DFT results

Q: What does RPBE give for Ni at the symmetric (11-24)[1-100] tilt GB in Ru (hcp) (1.55 solute atoms/nm²) (remark: the same calculation in r2SCAN missed its lab check)?
A: The most negative segregation energy among the sites, from the most stable site in bulk Ru (negative = attractive) is -0.34 eV.